Computed values

| Crystal | System | Method | Remark | ¹⁷O quadrupole coupling constant (C_Q) [MHz] |
|---|---|---|---|---|
| In-Zn-O in the amorphous phase (In:Zn at. ratio 2:1) | O atom (bonded to 3 In at 2.05 to 2.13 Å), defect-free, quenched sample 1 | LAK on r2SCAN geometries | such values missed their lab check; a learned potential made the glass | 5.15 |